DFT results

formula & functional & shortest bond from adsorbate C to surface Ir [Å] & shortest bond from adsorbate O to surface Ir [Å] & C-H bond length within the adsorbate [Å] & C-C bond length within the adsorbate [Å] & C-O bond length within the adsorbate [Å] \\
\hline
CHCHO/Ir(100) & rev-vdW-DF2 & 2.03 & 2.11 & 1.10 & 1.42 & 1.36 \\